Simulation summary

| Compound | Space group | System | Functional | Result |
|---|---|---|---|---|
| cadmium monoxide (CdO) | - | slab cut parallel to the (001) plane, thickness ~12 Å, Zn replacing the outermost Cd atoms | PBEsol | mean nearest-neighbour distance 2.181 angstrom; thickness between the outermost atoms 9.140 angstrom; distance from a substituted site to the nearest host atom in the film 2.050 angstrom |
| (001)-oriented α-strontium disilicide surface | - | 4.9 Å thick film | r2SCAN | mean nearest-neighbour distance 2.610 angstrom; height difference between the highest and lowest nuclei in the film 3.500 angstrom; minimum distance between any two atoms 2.323 angstrom |
| TiBr3 | R-3 | sheet, 1 layer | PBE+D3(BJ) | mean nearest-neighbour distance 2.575 angstrom; thickness between the outermost atoms 3.031 angstrom; a-axis lattice constant 6.312 angstrom |
| (11-20)-oriented NaYbS2 surface | R-3m | 7.8 Å thick film | PBE | mean nearest-neighbour distance 2.633 angstrom; height difference between the highest and lowest nuclei in the film 6.042 angstrom; minimum distance between any two atoms 2.541 angstrom |
| SrAs2O6 | P-31m | (11-20) surface, 9.8 Å film | PBEsol | mean nearest-neighbour distance 1.877 angstrom; height difference between the highest and lowest nuclei in the film 9.422 angstrom; minimum distance between any two atoms 1.678 angstrom |
| (0001)-oriented Na3As-type trisodium phosphide surface | - | 4.4 Å thick film | PBE | mean nearest-neighbour distance 2.894 angstrom; height difference between the highest and lowest nuclei in the film 2.920 angstrom; minimum distance between any two atoms 2.869 angstrom |
| (010)-oriented ZrTa4C5 surface | Immm | 6.8 Å thick film | PBE | mean nearest-neighbour distance 2.187 angstrom; height difference between the highest and lowest nuclei in the film 4.704 angstrom; minimum distance between any two atoms 2.082 angstrom |
| (010)-oriented orthorhombic KCNS surface | - | 16.4 Å thick film | r2SCAN | mean nearest-neighbour distance 1.720 angstrom; height difference between the highest and lowest nuclei in the film 15.41 angstrom; minimum distance between any two atoms 1.175 angstrom |